Simulation summary

1. amorphous SiO2 with 4.1 OH per nm², etch step (*O)3SiF + HF(g) + HF(g) → (*O)2SiF2 + *OH + HF(g) (HF breaking the Si-O back bond, with a second HF as the proton's relay), at a site where one Si atom starts bonded to F at 1.59, O at 1.60, O at 1.62, O at 1.63 Å, 1.45 nm² cell: ωB97M-V//r2SCAN+rVV10 (remark: not checked against measurements; one patch of a glass that a learned potential made; one site of one small amorphous model; the reference surface relaxed to a lower form; the surface is metastable, as it has a lower form) ΔE<sub>co</sub>-ads of the two molecules prior to reaction (negative means binding) -1.07 eV, ΔE<sub>rxn</sub> (separated reactants → separated products) -1.08 eV, energy of the separated products relative to the separated reactants, at the most favourable site found -1.61 eV, energy of the adsorbed products relative to the separated reactants, before desorption -1.47 eV
2. Ti diffusion along the Σ3 (112)[1-10] symmetric tilt grain boundary in bcc Mo: DFT-r2SCAN (remark: this method missed its lab check) diffusion activation energy along [1-10], including any defect formation 4.14 eV, diffusion activation energy along [11-1], including any defect formation 4.00 eV, activation energy in the easiest direction minus the bulk value -0.56 eV, effective boundary activation energy with segregation, Q<sub>gb</sub> + E<sub>seg</sub>, minus the bulk activation energy (lowest-Q direction) -0.44 eV
3. cubic In<sub>2</sub>O<sub>3</sub>, osmium at the indium position, charge +2, spin 3/2, on the In site with 6 O at a mean 2.18 Å, about S6 symmetry, nucleus: Os with 6 O at 1.97 to 1.98 Å, part of the defect and with the most spin: r2SCAN on HSE06 geometries (remark: transition-metal guests' couplings missed their lab check; the orbital term is left out, and may be large; the isotropic part lacks core polarization; in a test radical the isotropic part was over 25% off the all-electron value) ¹⁸⁹Os anisotropic hyperfine parameter b (A<sub>∥</sub> = a + 2b) 2.09 MHz
4. bare CoSi2(111), ending in a Si-Co-Si trilayer, ordered monolayer of the amine C12H27N (R-NH2 → RNH2*, R = dodecyl), grafting density 5.47 molecules/nm², 2 per simulation cell: optB88-vdW on rev-vdW-DF2 geometries (remark: not checked against measurements; noisy by about 0.05 eV) work function of the surface without the monolayer 5.31 eV